First-principles data

Within sX-LDA, the (001) surface of MgCuP (P4/nmm) (12.2 Å film) is found to have a calculated smallest valence-to-conduction band gap at the same k-point of 0.671 eV.

Within r2SCAN+SOC, Au4LaBa(100) surface (I-4m2) (4.2 Å thick layer) is found to have a density of electronic states g(E) within roughly 0.2 eV on either side of the Fermi level of 0.625 states/eV per atom.